| formula | method | result |
|---|---|---|
| P63/mmc K3As(0001) on Fd-3m Si(111) | r2SCAN+rVV10 with HSE06 band edges | VBM of K₃As relative to Si -0.104 eV; CBM of K₃As relative to Si -0.491 eV |
| MgI₂(0001)/MgO(100) interface | r2SCAN+rVV10 with HSE06 band edges | VBM of MgI₂ relative to MgO -0.296 eV; CBM of MgI₂ relative to MgO -2.85 eV |
| Fm-3m SnF3(100) on Fm-3m KCl(100) | r2SCAN+rVV10 with HSE06 band edges | VBM of SnF₃ relative to KCl 0.259 eV; CBM of SnF₃ relative to KCl -2.36 eV |
| SrHfO₃(001)/CoF₂(100) interface | r2SCAN+rVV10 with HSE06 band edges | VBM of SrHfO₃ relative to CoF₂ -0.466 eV; CBM of SrHfO₃ relative to CoF₂ 0.309 eV |
| Ca₃GeO(121)/Si(110) interface | r2SCAN+rVV10 with HSE06 band edges | VBM of Ca₃GeO relative to Si 0.785 eV; CBM of Ca₃GeO relative to Si 0.279 eV |
| Cs₂HgO₂(001)/AlGaN₂(010) [wurtzite (10-10)] interface | r2SCAN+rVV10 with HSE06 band edges | VBM of Cs₂HgO₂ relative to AlGaN₂ 2.60 eV; CBM of Cs₂HgO₂ relative to AlGaN₂ 1.62 eV |
| TeO₂(110)/AgGaS₂(101) interface | r2SCAN+rVV10 with HSE06 band edges | VBM of TeO₂ relative to AgGaS₂ -1.09 eV; CBM of TeO₂ relative to AgGaS₂ 0.768 eV |
| Fm-3m RbF(100) on Fd-3m Ge(110), fit 3 | r2SCAN+rVV10 with HSE06 band edges | VBM of RbF relative to Ge -4.56 eV; CBM of RbF relative to Ge 2.51 eV |
| RbLuS₂(0001)/GaP(111)B interface | r2SCAN+rVV10 with HSE06 band edges | VBM of RbLuS₂ relative to GaP 0.290 eV; CBM of RbLuS₂ relative to GaP 1.31 eV |
| I41/amd HfSiO4(100) on Pnma Ca3AsN(110) | r2SCAN+rVV10 with HSE06 band edges | VBM of HfSiO₄ relative to Ca₃AsN -5.66 eV; CBM of HfSiO₄ relative to Ca₃AsN -0.00564 eV |
| P4/nmm LaOF(100) on Fm-3m HfO2(110) | r2SCAN+rVV10 with HSE06 band edges | VBM of LaOF relative to HfO₂ -0.791 eV; CBM of LaOF relative to HfO₂ 0.171 eV |
| CaPtO₃(010)/SnS₂(0001) interface | r2SCAN+rVV10 with HSE06 band edges | VBM of CaPtO₃ relative to SnS₂ 0.800 eV; CBM of CaPtO₃ relative to SnS₂ 1.63 eV |